InGaS3 [R32], +1.6% biaxial strain in the (0001) plane / PBE / hole effective mass mh* harmonically averaged over directions: 0.677 m₀
Ba2InSbSe5 [Cmc21], -3% biaxial strain in the (001) plane / LDA / hole effective mass mh* harmonically averaged over directions: 0.539 m₀ / E_strained − E_unstrained: 10.26 meV per atom / average in-plane stress (tensile positive): -1.899 GPa
YKF₄ [R3̄m, no. 166] / PBEsol (remark: doubtful) / hole effective mass mh* harmonically averaged over directions: 4.180 m₀
Mo₂S₃Se, 2D form, uniaxial ε = +0.75% along the shortest lattice translation / PBEsol / hole effective mass mh* harmonically averaged over directions: 0.597 m₀ / E_strained − E_unstrained: 0.541 meV per atom / uniaxial stress (tension positive): 0.930 N/m
MgZn3Se2Te2 [Pm] / r2SCAN (remark: doubtful) / hole effective mass mh* harmonically averaged over directions: 0.524 m₀
HgMg₂S₃ [P3m1, no. 156] / PBEsol / hole effective mass mh* harmonically averaged over directions: 0.363 m₀
SnZrS₃Se [P3m1, no. 156], (0001) biaxial strain, ε∥ = +1.5%, ε⊥ = 0 / r2SCAN+rVV10 / hole effective mass mh* harmonically averaged over directions: 0.354 m₀
Ge₂SSe [P2₁/m, no. 11], +0.75% [010] uniaxial strain / rev-vdW-DF2 / hole effective mass mh* harmonically averaged over directions: 0.465 m₀ / E_strained − E_unstrained: 0.191 meV per atom / uniaxial stress (tension positive): 0.382 GPa
Ba2PbGeF12 [C2/m], -1.5% uniaxial strain along [010] / PW91 / hole effective mass mh* harmonically averaged over directions: 3.545 m₀ / E_strained − E_unstrained: 0.554 meV per atom / uniaxial stress (tension positive): -0.729 GPa
GePb2O6 [C2] / PBEsol (remark: doubtful: the gap is so narrow that the bands may be inverted) / hole effective mass mh* harmonically averaged over directions: 2.498 m₀
HgCaMg₂O₄ [R3m, no. 160] / vdW-DF / hole effective mass mh* harmonically averaged over directions: 1.440 m₀
Zn₂CaP₂ [P3̄m1, no. 164], -2% (0001) biaxial strain / SCAN / hole effective mass mh* harmonically averaged over directions: 0.242 m₀ / E_strained − E_unstrained: 9.610 meV per atom / average in-plane stress (tensile positive): -4.109 GPa
MnCdSe₂ [Cm, no. 8], -1.6% (010) biaxial strain / LDA / hole effective mass mh* harmonically averaged over directions: 0.555 m₀ / largest local spin magnetic moment μ_spin: 4.519 μB
Ga₇InSe₈ [P3m1, no. 156] / r2SCAN+D3(BJ) / hole effective mass mh* harmonically averaged over directions: 0.318 m₀
AlInP₂ [P3m1, no. 156] / PBEsol / hole effective mass mh* harmonically averaged over directions: 0.297 m₀ / shear modulus (VRH average): 36.97 GPa / VRH Young's modulus: 95.37 GPa / elastic stiffness coefficient c11: 128.5 GPa / elastic stiffness coefficient c12: 54.03 GPa
MgZnSn2O6 [R3], +1.2% biaxial strain in the (0001) plane / PBEsol / hole effective mass mh* harmonically averaged over directions: 1.993 m₀ / E_strained − E_unstrained: 3.307 meV per atom / average in-plane stress (tensile positive): 4.095 GPa
GaInS₂ [P3̄m1, no. 164] / LDA / hole effective mass mh* harmonically averaged over directions: 0.253 m₀
SnHfSr₃O₇ [I4mm, no. 107] / PBEsol / hole effective mass mh* harmonically averaged over directions: 1.311 m₀
beta-quartz GeO₂ [P6₂22, no. 180] / PBE (remark: doubtful) / hole effective mass mh* harmonically averaged over directions: 3.574 m₀
spinel In₂CdO₄ [Fd3̄m, no. 227] / PBEsol (remark: doubtful) / hole effective mass mh* harmonically averaged over directions: 1.657 m₀
Al2B2N3As [Pmm2] / rev-vdW-DF2 / hole effective mass mh* harmonically averaged over directions: 1.494 m₀
ZrSi₅C₆ [P3m1, no. 156] / PBEsol (remark: doubtful) / hole effective mass mh* harmonically averaged over directions: 0.575 m₀
Ti5SiN8 [F-43m], +1% biaxial strain in the (001) plane / PBE / hole effective mass mh* harmonically averaged over directions: 0.605 m₀ / E_strained − E_unstrained: 2.374 meV per atom / average in-plane stress (tensile positive): 3.704 GPa
TiHfO₄ [I4̄m2, no. 119], [110]–[001] shear strain: +2.25% / PBEsol (remark: doubtful) / hole effective mass mh* harmonically averaged over directions: 2.536 m₀